Computed values

the gas-phase dissociative electron attachment e⁻ + ZnEt(OSiMe3) → Zn(OSiMe3) + C2H5⁻ by PBE0-D3(BJ)//ωB97X-D3(BJ) (remark: not checked against measurements) -> thermochemical onset at 0 K 3.28 eV
[Ni(NH2OH)(H2O)5]²⁺ complex in water, octahedral, triplet, ligand bound by 1 amine N, protonated at O on N; ligand, in any protonation state: hydroxylamine by B3LYP-D4/C-PCM with no outer waters -> maximum harmonic frequency ω_max 3825 cm^-1
aluminum arsenide (space group No. 216), shear displacement of 1/2[1-10] across the (110) slip plane by r²SCAN -> magnitude of the slip vector 4.016 angstrom
first intermediate in the aqueous cleavage of the Si-N bond of Si(OPO(OH)2)(OH)2-NHSiH3 (a cluster model of nitride in phosphoric acid) by F⁻, 3 further explicit waters, etchant at 1 mol/L, associative path; at this point: adduct by ωB97M-V/SMD//B3LYP-D4 -> Wiberg bond order between the central Si and the leaving N 0.71, IAO charge on the central Si atom 1.87 e, intrinsic atomic orbital (IAO) charge of the departing nitrogen -1.18 e, new-bond Si–F Wiberg index 0.49
amorphous HfO2 with 6.7 OH per nm², reaction HfCl4 → HfCl3* + Cl* at a full inhibitor layer of trimethoxy(phenyl)silane (bound by SiPh(OMe)3 + H* → SiC8H11O2* + CH4O; 2.5 per nm²), 1.19 nm² cell by r2SCAN+rVV10 (remark: an unconfirmed saddle; one patch of a glass that a learned potential made) -> shorter of the two Hf-O distances involved in the reaction at the transition state 2.16 angstrom, d_long(Hf-O) of the reacting pairs at the TS 3.07 angstrom, shorter of the two Cl-Hf distances involved in the reaction at the transition state 2.64 angstrom, d_long(Cl-Hf) of the reacting pairs at the TS 2.86 angstrom
amorphous SiO2 with 4.1 OH per 100 Å² of surface, reaction [C5H9O2]* + MoO2Cl2 → Cl* + [C5H9O2]MoO2Cl at a full inhibitor layer of pivalic acid (bound by tBuCOOH + OH* → C5H9O2* + H2O; 2.8 per nm²), slab cell with a surface area of 1.45 nm² by r2SCAN+rVV10 (remark: not checked against measurements; one patch of a glass that a learned potential made; the slab has a lower form) -> E_TS relative to the separated reactants 1.08 eV, activation barrier relative to the adsorbed state 1.72 eV, E(separated products) − E(separated reactants) 1.49 eV
wurtzite Al0.83Sc0.17N alloyed with La at 4.17% of the cation sites, stress-free, one Al38Sc8La2N48 SQS, most favourable unconstrained ferroelectric reversal path identified in a cell of 48 f.u. by HSE06 on r2SCAN+rVV10 geometries -> computed bandgap (at the transition state) 4.21 eV
dissociation of adsorbed MoO2Br2 into adsorbed MoO2Br and Br on Br-precovered Mo(110) (3.6 Br atoms per nm²), lateral cell area: 1.12 nm² by harmonic transition-state theory on r2SCAN+rVV10//rev-vdW-DF2 (remark: the same calculation in rev-vdW-DF2 missed its lab check on clean surfaces' barriers; the layer rearranges into a higher form than its reference, and a lower one may exist; it may split as it lands; the saddle has no imaginary mode on a rigid slab; may be too fast, as any rise to the separated fragments isn't counted) -> lg(k_fwd/s⁻¹) at 200 °C 7.1, lg(k_fwd/s⁻¹) at 300 °C 8.0, lg(k_fwd/s⁻¹) at 400 °C 8.7
amorphous InGaZnO_x (In/Ga/Zn molar ratio 4/2/3), O atom (bonded to 1 In, 2 Ga and 1 Zn; 3.42 Å from the defect) at an O vacancy holding one H (charge +1; as H on metal; the missing O was bonded to 2 In and 1 Ga; nearest metals Ga at 1.6 Å, In at 2.1 Å, In at 2.9 Å, In at 3.1 Å and Ga at 3.2 Å) by LAK on r2SCAN geometries (remark: such values missed their lab check; a learned potential made the glass) -> ¹⁷O quadrupolar coupling constant C_Q 1.83 MHz
single Ti atom adsorbed on clean GaN(10-10) by HSE06//r2SCAN+rVV10 (remark: the same calculation in r2SCAN+rVV10 missed its lab check on barriers; the adatom is metastable, as it's lower once it enters or rearranges the surface; assumes that the spin changes freely along the path) -> ΔE_hop, easy direction 0.675 eV, E_d (hopping, second easiest direction) 2.572 eV
α-Al2O3 (space group R-3c), Fe on Al's site, charge +2, 3 unpaired electrons, no free-carrier scattering, 1e20 defects/cm³ by r2SCAN + T-matrix and Boltzmann transport (remark: this method missed its lab check on dopants that give free carriers; the defect's scattering is probably a little low; leaves out scattering by the defect's spin or reorientation) -> mean phonon-defect scattering rate τ⁻¹ at a frequency of 2 THz 0.39 ns⁻¹, mean phonon-defect scattering rate τ⁻¹ at a frequency of 3 THz 2.3 ns⁻¹, mean phonon-defect scattering rate τ⁻¹ at a frequency of 4 THz 9.2 ns⁻¹, mean phonon-defect scattering rate τ⁻¹ at a frequency of 6 THz 110 ns⁻¹, mean phonon-defect scattering rate τ⁻¹ at a frequency of 8 THz 120 ns⁻¹, mean phonon-defect scattering rate τ⁻¹ at a frequency of 12 THz 130 ns⁻¹
F dopant at the O site of amorphous Ga-Zn-O with cation ratio Ga:Zn = 5:1, at an O site with original Ga–O bond lengths of 1.81, 1.87 and 1.96 Å, E_F at the CBM, referenced to ½F2 and ½O2 by HISS (remark: a learned potential made the glass; not checked against measurements; one site in one model; includes a lasting rearrangement of the glass) -> ΔE_f (charge -1) -0.16 eV
W-site Pd in amorphous WN, sample mean, one value per site by RPBE on r2SCAN geometries (remark: not checked against measurements; a learned potential made the glass; some hops don't start from their lowest state; sites were chosen for an easy hop of the host's atom) -> migration energy for exchange with a neighbouring W vacancy 0.11 eV
C interstitial at the (-5 -3 4)/(-3 2 1) asymmetric GB (31°) of θ-CuAl2, number 2 of 95 candidate sites, most stable first, ranked by a machine-learned force field, solute areal density 0.91 nm⁻² by RPBE (remark: not checked against measurements) -> energy change on segregation from the most stable site in bulk CuAl2 (negative for binding) -0.41 eV
substitutional fluorine impurity (F_O) in amorphous In-Ga-Zn-O of composition In:Ga:Zn = 3:2:1, charge state +1, fluoride ion, F–Ga bond lengths 1.94 and 1.99 Å by r²SCAN (remark: a learned potential made the glass) -> maximum harmonic wavenumber ν̃_max of the defect atoms, host held fixed 388 cm^-1, atoms-in-molecules (AIM) charge on that fluorine atom -0.79 e
oxygen vacancy in Pt(111)/a-ZrO2/Pt(111) stack, interface #1, 5.9 Å from the electrode's outermost atomic layer, in amorphous ZrO2, CN = 3 (Zr), 9.9×10¹³/cm² by LAK (remark: one site in one model; the defect moves or rebonds away from this site; includes another atom's leaving its site; only metastable here; run without spin) -> charge state at the electrode Fermi level 2 e, ΔN_Bader of the electrode due to the defect (positive for electrons gained) 0.76
an isolated pair of neutral C and Cl atoms, lowest electronic state found, relative to the separate atoms by scalar-relativistic r2SCAN (remark: not checked against measurements) -> interatomic potential at 0.35 Å 733.6 eV, interatomic potential at 0.4 Å 522.9 eV, interatomic potential at 0.45 Å 384.6 eV, interatomic potential at 0.5 Å 291.6 eV, interatomic potential at 0.6 Å 180.2 eV, interatomic potential at 0.7 Å 114.1 eV
NiAs-type niobium monosulfide (space group No. 194), r2SCAN lattice parameters and atomic positions by LAK (remark: the lattice has imaginary phonons at 295 K in one or more functionals) -> areal ballistic conductance for transport normal to the (0001) plane 0.898 ×10¹⁵ S/m², areal ballistic conductance for transport normal to the (10-10) plane 0.990 ×10¹⁵ S/m², areal ballistic conductance for transport normal to the (11-20) plane 0.991 ×10¹⁵ S/m², areal ballistic conductance for transport normal to the (10-11) plane 0.981 ×10¹⁵ S/m²
polar orthorhombic (Pca21) HfO2 with Sc on 6.25% of the cation sites and compensating vacancies on 1.56% of the O sites, (001) film at -1% biaxial strain, one quasi-random Hf30Sc2O63 cell, single domain, axis 1 the long one and 3 along the polarization as counted from fluorite by LDA (remark: not checked against measurements) -> e33 -1.07 C/m2, e31 -0.78 C/m2, e32 -1.28 C/m2, e15 -0.04 C/m2, e24 0.76 C/m2
RuAl(110) slab, initially bare, with H surface coverage of 12.0 atoms per square nanometre, reaction 1/2 H2(g) → H(surface), A = 1.00 nm² per surface cell by rev-vdW-DF2//r2SCAN+rVV10 (remark: r2SCAN+rVV10 missed its lab check; r2SCAN+rVV10's magnetism here may be an artefact) -> mean ΔE_rxn from zero up to this coverage -0.59 eV, average reaction energy from 8.0 per nm² to this coverage -0.35 eV
amorphous InGaZnO_x (In/Ga/Zn molar ratio 1/3/6), O atom (bonded to 1 Ga and 3 Zn; 3.79 Å from the defect) at interstitial H (charge -1; as a hydroxyl; nearest metals Zn at 2.4 Å, Zn at 2.4 Å, In at 2.6 Å, Zn at 2.7 Å and Zn at 2.7 Å) by HSE06 on r2SCAN geometries (remark: such values missed their lab check; a learned potential made the glass; metals trap two of the electrons, and in HSE06 such forms are almost never as stable as charge +1; the sign means little, as η is near 1) -> ¹⁷O quadrupolar coupling constant C_Q 2.21 MHz
gas-phase dissociative ionization e⁻ + InCl2(NMe2) → InCl(NMe2)⁺ (as loosely held pieces) + Cl + 2 e⁻ by ωB97M-V//ωB97X-D3(BJ) (remark: not checked against measurements) -> thermochemical onset at 0 K 9.06 eV
silicon-I, Ta in an interstitial position, charge 0, spin 1/2, about C3v symmetry, nucleus: Si with 4 Si at 2.35 to 2.48 Å and 1 Ta at 2.73 Å, 2.73 Å from the atom with the most spin, mean of 3 alike by DD-PBE0 on HSE06 geometries (remark: sensitive to the k-mesh) -> local spin population from Voronoi analysis 0.070 electrons
β-ZrF4(100), ligand transfer F* + AlH(CH3)2 → H* + AlF(CH3)2, which hands H to a top Zr atom (originally bonded to 6 F), 1.54 nm² cell by transition-state theory on HSE06-D3(BJ)//r2SCAN+rVV10 (remark: r2SCAN+rVV10 missed its lab check on barriers; a higher saddle may lie on the way; a lower path may exist; the products lie above the transition state) -> log10 k_ads→TS (s⁻¹) at 150 °C, adsorbed state as reactant 4.8, log10 k_ads→TS (s⁻¹) at 250 °C, adsorbed state as reactant 6.3, log10 k_ads→TS (s⁻¹) at 350 °C, adsorbed state as reactant 7.3
amorphous hydrogenated silicon nitride (SiN:H) with 20 atomic percent hydrogen (simulation cell Si44N62H26), reaction Si-H + H2O → Si-OH + H2 of one molecule with one Si-H bond, at one 1.49 Å bond picked for a low transition state, with the attacked Si bonded to 1 H and 3 N, and the leaving H to 1 Si, in the product by r2SCAN+rVV10 (remark: the glass is a bond-switching model) -> distance between the attacked Si and the O of the molecule 1.66 angstrom
the gas-phase dissociation GaH(AsH3) → GaH + AsH3 by B2GP-PLYP-D3(BJ)//ωB97X-D3(BJ) (remark: not checked against measurements) -> bond cleavage energy at 0 K 0.23 eV
interstitial H in amorphous In-Ga-Zn oxide (In:Ga:Zn = 1:3:2), mean over 3 sites with 1 In + 1 Ga around the site by HSE (remark: a learned potential made the glass; not checked against measurements; in r2SCAN it would probably ionise first at some sites; a larger cell would probably lower r2SCAN's barrier at some sites) -> lowest saddle-point energy relative to the metal-bound H state for a single hop to a hydroxyl, q = -1 0.89 eV
Ru(0001) with a quarter monolayer of atomic oxygen adsorbed at hcp hollows in a (2×2) arrangement, O atom (bonded to Mo, and to Ru of the surface) of intact adsorbed MoOCl4, at a coverage of 0.99/nm² by RPBE ΔSCF on r2SCAN+rVV10 geometries (remark: its lab check passed, but had no case like this; at best metastable, as a reacted form is lower) -> BE(O 1s) relative to the Fermi edge with single-line experimental calibration 530.36 eV
Au2 Ge2 Sr1 (space group No. 139), r2SCAN lattice parameters and atomic positions by r2SCAN + Boltzmann transport with a constant mean free path (remark: not checked against measurements) -> [ρ(B) − ρ(0)]/ρ(0) (orbital, B ⊥ J, mean of three axes, Bλ = 100 T nm) 1.2 %, [ρ(B) − ρ(0)]/ρ(0) (orbital, B ⊥ J, mean of three axes, Bλ = 1000 T nm) 27 %, orbital magnetoresistance with field parallel to current (average of three axes, B times mean free path = 100 T nm) 0.25 %, orbital magnetoresistance with field parallel to current (average of three axes, B times mean free path = 1000 T nm) 7.5 %
the reaction TiBr4* + SiH3* → TiBr3* + SiH3Br* on Si-terminated TiSi(210) (axes b < c < a) by rev-vdW-DF2 (remark: this method puts whole depositions too far uphill) -> surface reaction energy ΔE, each adsorbate in its own cell -0.07 eV
bare Al(110) following iodine adsorption, 13.3 × 10¹⁴ cm⁻² I added, reaction HI(g) → I(surface) + 1/2 H2(g), A = 0.90 nm² per surface cell by RPBE//r2SCAN+rVV10 (remark: r2SCAN+rVV10 missed its lab check; a rebuilt layer, which a real surface needn't reach) -> mean ΔE_rxn from zero up to this coverage -0.64 eV
isolated system of one neutral cobalt atom and one neutral rubidium atom, lowest electronic state found, unrestricted calculation by scalar-relativistic CCSD(T) (remark: unlike r2SCAN's) -> number of spin-up minus spin-down electrons with the atoms 0.5 Å apart 0.00